ordered Ta0.5Nb0.5Mn (space group Fm-3m); r2SCAN; mean Bader atomic volume of tantalum: 14.9 Å^3; mean Bader atomic volume of niobium: 13.8 Å^3; mean Bader atomic volume of manganese: 13.9 Å^3
strontium thiogallate (space group Cccm); r2SCAN; mean Bader atomic volume of strontium: 19.5 Å^3; mean Bader atomic volume of gallium: 12.1 Å^3; mean Bader atomic volume of sulfur: 30.2 Å^3
Ni2 Zr3 (space group Immm); r2SCAN; mean Bader atomic volume of zirconium: 17.2 Å^3; mean Bader atomic volume of nickel: 19.6 Å^3
Cs3MoReO8 (space group R3m); r2SCAN; mean Bader atomic volume of cesium: 34.6 Å^3; mean Bader atomic volume of molybdenum: 11.5 Å^3; mean Bader atomic volume of rhenium: 12.1 Å^3; mean Bader atomic volume of oxygen: 19.1 Å^3
Al9 Co3 Si1 (space group P63/mmc); r2SCAN; mean Bader atomic volume of cobalt: 23.6 Å^3; mean Bader atomic volume of aluminum: 9.8 Å^3; mean Bader atomic volume of silicon: 15.4 Å^3
Au1 Cu1 Mg4 Pd2 (space group R-3m); r2SCAN; mean Bader atomic volume of magnesium: 5.6 Å^3; mean Bader atomic volume of palladium: 27.2 Å^3; mean Bader atomic volume of copper: 22.1 Å^3; mean Bader atomic volume of gold: 29.3 Å^3
Cu6 Nb1 Ta1 Te8 (space group P-4m2); r²SCAN+rVV10; mean Bader atomic volume of copper: 15.9 Å^3; mean Bader atomic volume of tantalum: 16.3 Å^3; mean Bader atomic volume of niobium: 15.8 Å^3; mean Bader atomic volume of tellurium: 35.4 Å^3
C9H12O4 (space group P1); r²SCAN+rVV10; mean Bader atomic volume of carbon: 7.9 Å^3; mean Bader atomic volume of hydrogen: 6.1 Å^3; mean Bader atomic volume of oxygen: 15.2 Å^3
Al1 Ir1 Sc1 (space group Pnma); r2SCAN; mean Bader atomic volume of scandium: 10.7 Å^3; mean Bader atomic volume of iridium: 33.1 Å^3; mean Bader atomic volume of aluminum: 7.3 Å^3
C6 F4 N3 S2 (space group C2/c); r²SCAN+rVV10; mean Bader atomic volume of carbon: 7.1 Å^3; mean Bader atomic volume of nitrogen: 15.5 Å^3; mean Bader atomic volume of sulfur: 22.0 Å^3; mean Bader atomic volume of fluorine: 14.1 Å^3
Se5 Sr1 Y4 (space group C2/m); r²SCAN+rVV10; mean Bader atomic volume of strontium: 18.0 Å^3; mean Bader atomic volume of yttrium: 16.4 Å^3; mean Bader atomic volume of selenium: 32.7 Å^3
As1 P1 (space group R-3m); r²SCAN+rVV10; mean Bader atomic volume of arsenic: 23.8 Å^3; mean Bader atomic volume of phosphorus: 17.0 Å^3